compound	space group	theory	bulk modulus [GPa]
CdPb3S2Se2	R-3m	GGA-PBEsol	62
ZnAgPSO3	P1	GGA-PBEsol	57
Nb2VS6	Cm	r²SCAN+D3(BJ)	49
Sc4AsSe4	I4/m	r²SCAN	67
Cd6Sr2BaN6	P-31m	PET-MAD-S 1.6 (machine-learned potential)	93
CuCo2NbTi	Pmc2_1	PET-OMat-S (machine-learned potential)	165
PtLaSbO6	P312	MACE-MPA-0+D3(BJ) (machine-learned potential)	134
BiAgCs2Cl6	I4/m	PET-OMAD-S (machine-learned potential)	28
BaCs2I4	C2/m	PET-MAD-S 1.6 (machine-learned potential)	11
Bi2Mg2NaRb	P4mm	r²SCAN	17
Hg3CdSrBa	R3m	PET-OMAD-S (machine-learned potential)	34
YCaSe2	P4/mmm	HSE06	68
Hf2FeLiO6	R3	HSE06	148
Sr4NaB3N6	Im-3m	r²SCAN	79
GeBiTe3	P-31m	rev-vdW-DF2	22
Zn3SrHg4O8	R-3m	MACE-MPA-0+D3(BJ) (machine-learned potential)	91